Computed values

| Formula | Space group | Case | Theory | Remark | Result |
|---|---|---|---|---|---|
| indium gallium zinc oxide | - | primary knock-on oxygen atom, layered, Ga/Zn-ordered structure, axes b < a < c, bonded to 3 In and 1 Zn, 182-atom cell at 0 K, kicked about 3° off [001], 60° from pointing at a bonded neighbour, on a line that passes 1.7 Å from the Zn atom 4.1 Å ahead, one trajectory after a recoil of 14.3 eV | r2SCAN molecular dynamics | may be off, as a trajectory didn't conserve energy well | potential energy relative to the perfect crystal at 2.57 fs 0.75 eV; potential energy relative to the perfect crystal at 4.29 fs 1.79 eV; potential energy relative to the perfect crystal at 6.03 fs 2.98 eV; potential energy relative to the perfect crystal at 8.78 fs 4.67 eV; potential energy relative to the perfect crystal at 12.82 fs 6.23 eV; potential energy relative to the perfect crystal at 18.65 fs 7.05 eV |
| reaction Ir(EtCp)(chd)* + O* → Ir(cyclo[CH2CHCHCHCHCH])(EtCp)* + OH* on Ir(111) precovered with 5.0 O per nm² | - | 1.61 nm² cell, chd: 1,3-cyclohexadiene | rev-vdW-DF2 | this method missed its lab check on clean surfaces' barriers; the clean surface's cell may differ in width | TS energy shift, covered minus clean surface, gas-referenced 0.16 eV |
| alpha-aluminum(III) oxide | R-3c | Ca_Al–V_O complex, charge 0, spin 1/2, about C1 symmetry, nucleus: Ca with 5 O at 2.09 to 2.44 Å, part of the defect, 3.03 Å from the atom with the most spin | DD-PBE0 on HSE06 geometries | the isotropic part lacks core polarization | A_iso(⁴³Ca) -79.1 MHz; anisotropic ⁴³Ca hyperfine constant b (A∥ = a + 2b) -7.35 MHz |
| added argon atom in amorphous Ta2N | - | mean over cells, most stable site half filled in equilibrium with ideal Ar gas | RPBE on rescaled r2SCAN geometries | not checked against measurements; the glass itself settled at a site, which makes this unsure; a most stable site has a host atom moved to another place, and a lower one may have been missed; a site's energy may be too low, if the glass itself settled; a learned potential made the glass | gas pressure at 25 °C as log₁₀(p/bar) 70.3; gas pressure at 100 °C as log₁₀(p/bar) 57.5; gas pressure at 400 °C as log₁₀(p/bar) 34.7 |
| GeO2 on Ge(001) | - | O atom (bonded to 2 Ge at 1.74 to 1.76 Å with an angle of 135°; 2.2 Å from the defect's centre; 0.2 Å into the amorphous GeO2 from the interface) at an O vacancy (charge 0; 0.9 Å into the Ge from the interface) in a stack | HSE06 ΔSCF | atoms' shifts narrowly missed their lab check; one small model of the interface | O 1s core-level shift relative to the same atom in the defect-free structure -0.01 eV |
| bare Al(111) | - | ordered monolayer of the sulfonic acid C6H6O3S (R-SO3H → RSO3* + ½ H2, R = phenyl), 4.15 molecules per nm², 2 per cell | optB88-vdW on rev-vdW-DF2 geometries | not checked against measurements; a thicker slab binds a little more weakly | energy change per molecule on reaction of the gas with the uncoated surface (negative if energy is released) -2.54 eV |
| gas-phase ligand-exchange reaction HfHCl3 + BH3 → HfH2Cl2 + BH2Cl | - | - | collision-limit rate theory on CCSD(T)//ωB97X-D3(BJ) | not checked against measurements; no saddle was found, and the real rate may be far lower; the pair may be trapped as a complex | upper bound on log10(k∞/cm³ molecule⁻¹ s⁻¹) at 100 °C -24.7; upper bound on log10(k∞/cm³ molecule⁻¹ s⁻¹) at 200 °C -21.2; upper bound on log10(k∞/cm³ molecule⁻¹ s⁻¹) at 300 °C -18.9; upper bound on log10(k∞/cm³ molecule⁻¹ s⁻¹) at 400 °C -17.2 |
| an extra Ti atom in silicon-rich hydrogenated amorphous silicon nitride (SiN:H) with 13% H | - | charge +4, Fermi level at mid-gap, mean over cells' lowest sites | DFT-r2SCAN | not checked against measurements; the glass is a bond-switching model; charge or spin leaves the guest in some cells; an electronic state is unsure; the guest binds to a flaw of the glass in some cells | dissolution energy relative to bulk Ti 6.09 eV; solution energy referenced to the isolated Ti atom 1.45 eV |